| Compound | Case | Method | Remark | Initial-state oxygen 1s core-electron binding energy minus its mean value in the film without defects [eV] | O 1s binding energy shift without final-state effects, relative to the same atom in the absence of the defect [eV] |
|---|---|---|---|---|---|
| low-density amorphous InGaZnO4 (4.75 g/cm³) | O atom (bonded to 3 In; 3.41 Å from the defect) at an O vacancy holding one H (charge -1; as H on metal; the missing O was bonded to 2 In and 1 Ga; nearest metals Ga at 1.9 Å, In at 2.0 Å, In at 2.2 Å, Zn at 3.3 Å and Zn at 3.4 Å) | r2SCAN | not checked against measurements; a learned potential made the glass; the structure isn't a minimum in HSE06; metals trap two of the electrons, and in HSE06 such forms are almost never as stable as charge +1; without the cell's charged background, about 0.2 eV higher per unit of positive charge; with the core hole its sign may differ | 0.41 | -0.13 |